Simulation summary

According to G0W0@ωB97X-D3(BJ)//ωB97X-D3(BJ), gaseous NHMe (name: methylaminyl radical) (remark: not checked against measurements) has an ionisation energy of occupied level 1, counted from the highest, degenerate levels grouped of 10.8 eV, an ionisation energy of occupied level 2, counted from the highest, degenerate levels grouped of 11.5 eV, an ionisation energy of occupied level 3, counted from the highest, degenerate levels grouped of 14.6 eV, an ionisation energy of occupied level 4, counted from the highest, degenerate levels grouped of 15.0 eV, an ionisation energy of occupied level 5, counted from the highest, degenerate levels grouped of 15.8 eV and an ionisation energy of occupied level 6, counted from the highest, degenerate levels grouped of 16.3 eV.

According to LAK on r2SCAN geometries, a Ga atom (bonded to 5 O; 3.10 Å from the defect) at interstitial H (charge +1; as a hydroxyl; nearest metals Ga at 2.3 Å, In at 2.7 Å, Ga at 3.1 Å, In at 3.3 Å and Ga at 3.3 Å) in In-Ga-O in the amorphous phase (In:Ga at. ratio 1:2) (remark: such values missed their lab check; a learned potential made the glass) has a ⁷¹Ga NMR quadrupolar coupling parameter C_Q of -21.8 MHz.

At the r2SCAN-D4/SMD//B3LYP-D4 level, the aqueous cleavage of the Si-O bond of Si(OH)2-O in the ring Si(OH)2O(SiH2O)2 (a cluster model of strained SiO2) by HF with HCl (3 further explicit waters, etchant at 1 mol/L, its parts already together, associative path) (remark: this method missed its lab check) shows a complexation free energy at 25 °C (reactant complex minus separated reactants) of 15.7 kJ/mol, a G(TS1) − G(separated reactants) for Si–F bond formation with H transfer at 25 °C of 55.4 kJ/mol, a Gibbs free energy of the first intermediate (adduct) relative to the separated reactants at 25 °C of 36.7 kJ/mol, a free energy of intermediate 2 (an adduct) with respect to the isolated reactants at 25 °C of 40.4 kJ/mol and a free energy of the product complex with respect to the isolated reactants at 25 °C of -15.2 kJ/mol.

According to HSE06 on r2SCAN geometries, an O atom (bonded to 2 In, 1 Ga and 1 Zn; 3.45 Å from the defect) at interstitial H (charge -1; as H on metal; nearest metals In at 1.8 Å, In at 2.1 Å, Ga at 2.7 Å, Ga at 2.8 Å and In at 3.2 Å) in amorphous In-Ga-Zn-O (In:Ga:Zn = 2:3:1) (remark: such values missed their lab check; a learned potential made the glass; the structure isn't a minimum in HSE06; usually not the lowest form at this charge; includes a lasting rearrangement of the glass) has a ¹⁷O NMR quadrupolar coupling parameter C_Q of 3.52 MHz.

According to ωB97M-V/SMD//B3LYP-D4 with no outer waters, [Co(C₄H₅NO₄)(H₂O)₃](aq) (octahedral, quartet, ligand bound by 1 amine N and 2 carboxyl O; ligand, in any protonation state: L-aspartate) has a Co-O(carboxyl) bond order (Wiberg) of 0.19, a Co–N(amino) WBI of 0.21, a Co–Ow Wiberg bond index (min) of 0.13 and a largest Co–water Wiberg bond order of 0.14.

According to PBEsol on HSE06 geometries, a Nb–La defect pair (Nb_Hf–La_Hf) in m-hafnium oxide (charge -1, spin 1/2, about C1 symmetry, nucleus: O with 1 Hf at 2.01 Å, 1 Nb at 2.02 Å and 1 La at 2.39 Å, 2.02 Å from the atom with the most spin) has an isotropic ¹⁷O hyperfine constant A_iso of 4.50 MHz, an anisotropic part b of the ¹⁷O hyperfine interaction (A∥ = a_iso + 2b) of -4.44 MHz, a ¹⁷O NQCC of -1.77 MHz and a spin-up minus spin-down electron count in the atom's Voronoi cell of 0.043 electrons.

At the PBE0-D3(BJ) on r2SCAN+rVV10 geometries level, the reaction Si-O + CH3OH → Si-OCH3 + H-O of one molecule with one Si-O bond in carbon-doped oxide (SiCOH) with one CH3 per Si (amorphous Si₂₂C₂₂O₃₃H₆₆ model) (minimum over the sampled bonds of this type) (remark: barely checked against measurements; the glass is a bond-switching model; probably about 0.2 eV too low, to judge by coupled cluster on molecules) shows an ETS (vs. free gas + empty glass) of 1.08 eV.

According to optB88-vdW//rev-vdW-DF2, the reaction SiH4* + Cl* → SiH3* + HCl* on Si-terminated PtSi(011) (axes b < a < c) precovered with 6.3 Cl per nm² (A = 1.58 nm²) (remark: the same calculation in rev-vdW-DF2 missed its lab check on clean surfaces' barriers; the layer rearranges into a higher form than its reference, and a lower one may exist; only an estimate, as no saddle converged) has an activation barrier from reactants adsorbed at infinite separation of 0.89 eV.